{"compound": "VSiO₂", "space_group": "R3̄m", "method": "GGA-PBEsol", "ρ [g/cm3]": 4.845, "mean nearest-neighbour distance [Å]": 1.850, "lattice parameter along the a axis [Å]": 2.677, "unit-cell edge length c [Å]": 18.39, "mean distance d_avg of the 2 nearest atoms from the Si site [Å]": 1.801}
{"compound": "NbMnBa₂O₆", "space_group": "Fm3̄m", "method": "GGA-PBEsol", "remark": "not the ground state", "ρ [g/cm3]": 6.648, "mean nearest-neighbour distance [Å]": 2.166, "lattice parameter along the a axis [Å]": 8.031, "mean distance d_avg of the 6 nearest atoms from the Mn site [Å]": 2.022}
{"compound": "Ba2WCuO6", "space_group": "I4/mmm", "method": "r²SCAN", "ρ [g/cm3]": 7.592, "mean nearest-neighbour distance [Å]": 2.108, "lattice parameter along the a axis [Å]": 5.556, "unit-cell edge length c [Å]": 8.759, "mean distance d_avg of the 4 nearest atoms from the Cu site [Å]": 1.991}
{"compound": "Al₂PbS₄", "space_group": "I422", "experimental value": "Al2PbS4 (tetragonal): density = 4.05 g/cm³ (X-ray density)", "method": "HSE", "ρ [g/cm3]": 3.979, "mean nearest-neighbour distance [Å]": 2.384, "lattice parameter along the a axis [Å]": 7.427, "unit-cell edge length c [Å]": 5.893, "mean distance d_avg of the 8 nearest atoms from the Pb site [Å]": 3.147}
{"compound": "NiRu₂Mn₂Co₃", "space_group": "P4̄m2", "method": "GGA-PBEsol", "ρ [g/cm3]": 10.20, "mean nearest-neighbour distance [Å]": 2.492, "lattice parameter along the a axis [Å]": 3.525, "unit-cell edge length c [Å]": 7.179, "mean distance d_avg of the 12 nearest atoms from the Ru site [Å]": 2.508}
{"compound": "AuVZr₂", "space_group": "P4/mmm", "method": "r²SCAN", "ρ [g/cm3]": 9.438, "mean nearest-neighbour distance [Å]": 2.880, "lattice parameter along the a axis [Å]": 3.338, "unit-cell edge length c [Å]": 6.795, "mean distance d_avg of the 8 nearest atoms from the V site [Å]": 2.850}
{"compound": "MoMnAs", "space_group": "P-43m", "method": "r²SCAN", "ρ [g/cm3]": 8.152, "mean nearest-neighbour distance [Å]": 2.436, "lattice parameter along the a axis [Å]": 5.688}
{"compound": "Ga₃InCo₂Y₄", "space_group": "Cm", "system": "+3% strain applied along the [010] axis", "method": "r²SCAN", "ρ [g/cm3]": 6.289, "mean nearest-neighbour distance [Å]": 2.665}